crystal; symmetry; case; method; remark; defect formation enthalpy ΔH_f [eV]
NbFeIrAl; F-43m; neutral Nb vacancy, 32-atom cell, from the pure elements; SevenNet-l3i5 (machine-learned potential); -; 3.4
Y8SiAs4S3; R-3m, No. 166; neutral As-site vacancy (V_As) (site 2 of 2), 32-atom supercell, elemental reference states; optB88-vdW; doubtful: it includes the strain energy of another functional's geometry; 4.0
BaSrSiO4; P21/m, No. 11; neutral O-site vacancy (V_O) (site 1 of 3), 28-atom supercell, elemental reference states; DFT (PBEsol); -; 5.7
Lu2AlNbO7; Cm, No. 8; neutral O-site vacancy (V_O) (site 4 of 5), 33-atom supercell, elemental reference states; MACE-MPA-0 (machine-learned potential); -; 6.1